Calculated properties

| crystal | space group | case | theory | emission FWHM at 300 K for hole capture in charge state 0 [eV] |
|---|---|---|---|---|
| hafnium pyrovanadate | Pa-3, #205 | vanadium on the Hf site | r2SCAN with HSE06 band edges | 0.61 |